lithium sulphide (11-20) surface (P63/mmc, No. 194), 3.9 Å film by LAK (remark: doubtful: it includes the strain energy of another functional's geometry) => E_surf 0.47 J m⁻²
Mn5Si3-type Zr5Si3, point defect Pt_Si, 1 in 12 by MACE-MPA-0 (machine-learned potential) => ΔE_sub 0.38 eV
SbSe (C2/m, No. 12) by rev-vdW-DF2 => near-Fermi-level density of states (DOS, window half-width ≈ 0.2 eV) 0.143 states/eV per atom
TiPd2Sn (100) surface (I4/mmm, No. 139), 4.3 Å film by TM => calculated Eg 0.00 eV
HfZr2AlN (Cmcm, No. 63) by PET-OMAD-S (machine-learned potential) => ΔEf -1.07 eV atom⁻¹
Ta3W2C5 (Immm), (010) surface, 8.8 Å film by MACE-MPA-0 (machine-learned potential) => E_surf 1.62 J m⁻²
zinc diphosphide (100) surface (Pna21, No. 33), 4.6 Å film by hybrid DFT (HSE06) => E_surf 0.53 J m⁻²
Mg3Hf2TaN6 (100) surface (C2/m, No. 12), 6.6 Å film by hybrid DFT (HSE06) => WF 1.92 eV
MgPtAgGa (F-43m, No. 216) by r2SCAN+SOC (remark: doubtful: it includes the strain energy of another functional's geometry) => ΔEf -0.45 eV atom⁻¹
SrCuGaN (100) surface (P4/nmm, No. 129), 7.5 Å film by rev-vdW-DF2 => WF 2.90 eV
Co2Pt (100) surface (C2/m, No. 12), 15.4 Å film by BLYP => net magnetization 1.29 μB per atom
Ca8PN4 (F-43m), (001) surface, 5.2 Å film by vdW-DF-C09 => near-Fermi-level density of states (DOS, window half-width ≈ 0.2 eV) 0.215 states/eV per atom
PVS4 (P-1, No. 2), neutral point defect Vac_V, 36-atom cell by rVV10 => near-Fermi-level density of states (DOS, window half-width ≈ 0.4 eV) 0.371 states/eV per atom
titanium sesquioxide (Pbcn, No. 60) by WC => near-Fermi-level density of states (DOS, window half-width ≈ 0.4 eV) 0.647 states/eV per atom
sodium aluminum iodide (100) surface (I-4, No. 82), 10.7 Å film by HISS+SOC => calculated Eg 5.12 eV
Sr2ZnGeN (010) surface (P21/m, No. 11), 7.5 Å film by DFT (r2SCAN) => mean distance to the closest neighbouring atom 2.210 angstrom, slab thickness between the outermost nuclei 5.671 angstrom, minimum distance between any two atoms 1.829 angstrom
ZrTaN3 (100) surface (Pnma, No. 62), 11.4 Å film by DFT (r2SCAN) => VBM depth below vacuum 5.67 eV
La6Sn2NO (Fm-3m, No. 225) by SOGGA => near-Fermi-level density of states (DOS, window half-width ≈ 0.4 eV) 0.776 states/eV per atom
rhombohedral elemental antimony by optB86b-vdW (remark: doubtful) => near-Fermi-level density of states (DOS, window half-width ≈ 0.4 eV) 0.148 states/eV per atom
Fe4ZnGa (110) surface (C2/m, No. 12), 3.5 Å film by DFT (r2SCAN) => net magnetization 2.07 μB per atom
MgZn2O3 (P-3m1), (11-20) surface, 7.5 Å film by r2SCAN+D3(BJ) => VBM depth below vacuum 4.91 eV
CaPdAuAg (I-4m2), (100) surface, 8.3 Å film by optB88-vdW => near-Fermi-level density of states (DOS, window half-width ≈ 0.2 eV) 0.418 states/eV per atom
ordered Sc0.625In0.375N (P4mm, No. 99), point defect S_N (site 8 of 8), 6.25% S by hybrid DFT (HSE06) => calculated largest gap near EF 0.211 eV, calculated ε(lowest unoccupied) − ε(highest occupied) 0.000 eV
VIr7 (Fm-3m, No. 225), neutral point defect Vac_V, 32-atom cell, Ir-rich by r2SCAN+D3(BJ) (remark: doubtful) => defect formation enthalpy ΔHf 1.22 eV
Mn4Fe3Ni5 (Cm, No. 8) by r2SCAN+rVV10 (remark: not the ground state) => near-Fermi-level density of states (DOS, window half-width ≈ 0.4 eV) 0.635 states/eV per atom, spin polarisation near the Fermi level -52.58 %, largest local spin magnetic moment μ_spin 3.704 μ_B
Sr3Au2Ga4 (010) surface (C2/m, No. 12), 4.5 Å film by DFT (r2SCAN) => WF 2.70 eV
Ru3Ir2Cu2Al3 (P-1, No. 2), neutral point defect V_Ir, 30-atom cell by hybrid DFT (HSE06) => near-Fermi-level density of states (DOS, window half-width ≈ 0.4 eV) 0.571 states/eV per atom
TaMn2Ge (Fm-3m), (110) surface, 8.3 Å film by r2SCAN+rVV10 => WF 4.61 eV
K3CuC4N4 (R3c, No. 161), neutral point defect V_C (3-fold site), 48-atom cell, from the pure elements by DFT (r2SCAN) => defect formation enthalpy ΔHf 3.44 eV
scheelite-type erbium vanadate (001) surface, 11.0 Å film by hybrid DFT (HSE06) => net magnetization 0.50 μB per atom
ordered Zr0.25Ti0.75Se2 (R-3m, No. 166) by rVV10 => ΔEf -1.11 eV atom⁻¹
Cs7Fe4F15 (P21/c, No. 14) by TPSS (remark: doubtful: it includes the strain energy of another functional's geometry) => ΔEf -2.39 eV atom⁻¹